1. clean AlN(10-10), W atom (in C6O5W; bonded to 6 C, and to Al of the surface) of reacted W(CO)6 (split into C6O5W (on Al and N) and O (on Al)), adsorption density 1.08 nm⁻²: r2SCAN+rVV10 (remark: other products may be lower) smallest bonded W–C distance 1.93 Å, largest bond length d(W–C) 2.23 Å, W–Al bond length to the surface 3.02 Å, height relative to the topmost heavy atom of the surface before adsorption 2.9 Å
2. cubic yttrium(III) oxide (Ia-3), H interstitial adjacent to Ge incorporated on the Y sublattice, charge -1, spin 1/2, on the Y site with 6 O at a mean 2.28 Å, about C1 symmetry, nucleus: O with 1 Ge at 1.93 Å and 3 Y at 2.24 to 2.41 Å, 1.93 Å from the atom with the most spin: r2SCAN on HSE06 geometries (remark: this charge is never the stable one) nuclear quadrupole coupling constant of ¹⁷O -2.70 MHz, atomic spin population (Voronoi partitioning) 0.057 electrons